Calculated properties

- beta-Ga2O3 (space group C2/m), Mg on Ga's site, on the Ga site with 6 O neighbours at a mean 2.00 Å, net spin 2 μB at charge +1 and 1 μB at charge 0, in a metastable form at charge 0: HSE06 + one-dimensional multiphonon theory (remark: the carrier changes its orbital on the way; the host also self-traps holes; from an extrapolated curve; near or past the s-wave limit, so it only shows fast capture; such values missed their lab check badly, and real capture can be far faster) direct NMP hole capture cross section, 300 K, charge state 0 3.2e-16 cm², direct NMP hole capture cross section, 150 K, charge state 0 1.4e-16 cm², direct NMP hole capture cross section, 450 K, charge state 0 5.3e-16 cm², direct multiphonon hole capture coefficient at room temperature for the defect in charge state 0 1.9e-09 cm³/s, thermal activation energy of σ_p near 300 K, hole capture by the defect in charge state 0 0.04 eV
- methylated amorphous SiO2 (a model of SiOCH), with 2.8 Si-CH3 and 1.4 OH per nm², carrying the product of O-H* + Ru(C6H6)(chd) → O-Ru(C6H6)(chd·H)*, H2 adsorbed, 1.45 nm² cell: optB88-vdW//r2SCAN+rVV10 (remark: not checked against measurements; one patch of a glass that a learned potential made; the slab may have a lower form) ΔE_ads for the molecularly adsorbed state (negative = stable) -0.10 eV